Calculated properties

r²SCAN run on hexagonal LaMgPd [P-62m] finished: electron-phonon resistivity at 300 K = 65.5 μΩ·cm
r²SCAN run on tetragonal Cu₄RbS₂Te [P4/mmm] finished: electron-phonon resistivity at 300 K = 43.1 μΩ·cm
GGA-PBEsol run on CHf₂S MAX phase [P6₃/mmc] finished: electron-phonon resistivity at 300 K = 12.2 μΩ·cm
r²SCAN run on orthorhombic H₃Li₂Pt₂ [Cmmm] finished: electron-phonon resistivity at 300 K = 4.3 μΩ·cm
GGA-PBEsol run on cubic H₃Sc₂ [Pn-3m] finished: electron-phonon resistivity at 300 K = 37.4 μΩ·cm
GGA-PBEsol run on A15 PtV₃ [Pm-3n] finished: electron-phonon resistivity at 300 K = 135.8 μΩ·cm
r²SCAN run on orthorhombic B₄HfTi₂ [Immm] finished: electron-phonon resistivity at 300 K = 13.2 μΩ·cm
r²SCAN run on hexagonal B₄NaV [P6/mmm] finished: electron-phonon resistivity at 300 K = 16.2 μΩ·cm
r²SCAN run on rock-salt scandium monoantimonide finished: electron-phonon resistivity at 300 K = 16.8 μΩ·cm
GGA-PBEsol run on CsCl-type rhodium aluminide finished: electron-phonon resistivity at 300 K = 4.4 μΩ·cm
r²SCAN run on tetragonal AlRbSi [P4/nmm] finished: electron-phonon resistivity at 300 K = 82.3 μΩ·cm
GGA-PBEsol run on AuCu3-type YTl3 [Pm-3m] finished: electron-phonon resistivity at 300 K = 16.0 μΩ·cm
GGA-PBEsol run on Ni3Pb2S2 [R-3m] finished: electron-phonon resistivity at 300 K = 94.6 μΩ·cm
r²SCAN run on CaCo2Si2 [I4/mmm] finished: electron-phonon resistivity at 300 K = 11.6 μΩ·cm
GGA-PBEsol run on tetragonal Al₂Ga₂La [I4/mmm] finished: electron-phonon resistivity at 300 K = 18.1 μΩ·cm
GGA-PBEsol run on orthorhombic B₄Ti₃Zn [Pmmm] finished: electron-phonon resistivity at 300 K = 16.4 μΩ·cm
GGA-PBEsol run on cubic BiCdPd [F-43m] finished: electron-phonon resistivity at 300 K = 10.8 μΩ·cm
r²SCAN run on NiAs-type PtBi [P63/mmc] finished: electron-phonon resistivity at 300 K = 11.7 μΩ·cm
r²SCAN run on trigonal B₂Be₂Ti [P-3m1] finished: electron-phonon resistivity at 300 K = 10.3 μΩ·cm
GGA-PBEsol run on trigonal CN₂Sc₄Sn [P3m1] finished: electron-phonon resistivity at 300 K = 20.9 μΩ·cm
r²SCAN run on rhombohedral C₃Na₂O₄Ti₅ [R-3m] finished: electron-phonon resistivity at 300 K = 22.8 μΩ·cm
GGA-PBEsol run on Hf₂NSn MAX phase finished: electron-phonon resistivity at 300 K = 15.2 μΩ·cm
r²SCAN run on rhombohedral CTe₂Zr₂ [R-3m] finished: electron-phonon resistivity at 300 K = 107.1 μΩ·cm
GGA-PBEsol run on rhombohedral InNi₃PbS₂ [R-3m] finished: electron-phonon resistivity at 300 K = 36.5 μΩ·cm
GGA-PBEsol run on tetragonal Cu₂RbS₂ [I4/mmm] finished: electron-phonon resistivity at 300 K = 43.8 μΩ·cm
r²SCAN run on tetragonal BeMgPd₂ [P4/mmm] finished: electron-phonon resistivity at 300 K = 5.3 μΩ·cm
r²SCAN run on K5H2 [R-3m] finished: electron-phonon resistivity at 300 K = 8.1 μΩ·cm
r²SCAN run on Ho2Ni2AlB6 [Cmmm] finished: electron-phonon resistivity at 300 K = 22.4 μΩ·cm
r²SCAN run on tetragonal AgAuSc [I4mm] finished: electron-phonon resistivity at 300 K = 10.0 μΩ·cm
r²SCAN run on hexagonal Al₆Fe₂NaSi₃ [P6/mmm] finished: electron-phonon resistivity at 300 K = 21.7 μΩ·cm
r²SCAN run on Sc2TiB4H2 [R-3m] finished: electron-phonon resistivity at 300 K = 17.7 μΩ·cm
GGA-PBEsol run on Heusler Au₂InLu finished: electron-phonon resistivity at 300 K = 16.7 μΩ·cm